First-principles data

formula	case	theory	remark	distance of the departing oxygen atom from the attacked titanium atom [Å]	Ti···O separation of the attacked centre and the guest molecule's O [Å]	d(O_molecule–H_transferred) [Å]	internuclear distance r from the migrating H to the leaving-group O [Å]
SrTiO3 glass	reaction Ti-O + H2O → Ti-OH + H-O of one molecule with one Ti-O bond, at one 1.87 Å bond picked as typical, with the attacked Ti bonded to 4 O, and the leaving O to 2 Ti and 2 Sr at angles of 89°, 91° and 136° to the bond, in the product	r2SCAN+rVV10	a learned potential made the glass; other bonds change too	2.46	1.96	3.21	0.97
TiSi2O6 glass	reaction Ti-O + H2O → Ti-OH + H-O of one molecule with one Ti-O bond, at one 1.81 Å bond picked as typical, with the attacked Ti bonded to 4 O, and the leaving O to 1 Si and 1 Ti at an angle of 155° to the bond, in the product	r2SCAN+rVV10	a learned potential made the glass; the attacked bond doesn't fully break	2.22	1.87	1.81	0.99
amorphous TiO2	reaction Ti-O + H2O → Ti-OH + H-O of one molecule with one Ti-O bond, at one 1.82 Å bond picked for a low product, with the attacked Ti bonded to 5 O, and the leaving O to 2 Ti at an angle of 146° to the bond, with the molecule beside it, before it reacts	r2SCAN+rVV10	a learned potential made the glass; other bonds change too	1.95	2.15	0.99	2.40